Calculations on rhombohedral Li4BaAs2 in No. 166 with r2SCAN yield a hole mass (harmonic mean over directions) of 0.436 m_e.
With PET-OMat-S (machine-learned potential), we obtain for antiperovskite Co3CuN a lowest optical phonon at the zone centre (negative if imaginary) of 141.2 cm⁻¹.
Calculations on rhombohedral Ti2HfVN4 in No. 160 ((0001)-plane biaxial strain: -3%) with mBEEF yield a density of states within about 0.2 eV of the Fermi level of 0.471 states/eV per atom, an energy relative to the unstrained cell of 28.27 meV/atom and a mean in-plane stress, positive in tension of -17.10 GPa.
Calculations on orthorhombic Nb4CN3 in No. 65 with PET-MAD-S 1.6 (machine-learned potential) (remark: without LO-TO splitting) yield a highest zone-center phonon frequency of 718 cm-1.
Calculations on Zn4Ga2N in I41/amd (on the lattice of Mg4Ga2N) with r2SCAN yield a density of states within about 0.4 eV of the Fermi level of 0.242 states/eV per atom.
Experiment gives ZnS (phase not stated) an electron mass of 0.28 m_e (300 K). With PBEsol, we obtain for hexagonal ZnS in No. 186 a mean electron effective mass of 0.17 m_e.
With PBEsol, we obtain for orthorhombic Ta3Pd in No. 65 (under 4 GPa) a density of states within about 0.2 eV of the Fermi level of 0.909 states/eV per atom and a mean Fermi velocity of 4.212 10⁵ m/s.
With PBEsol, we obtain for BaSr3O8 in Fmmm a volume of 16 Å³/atom.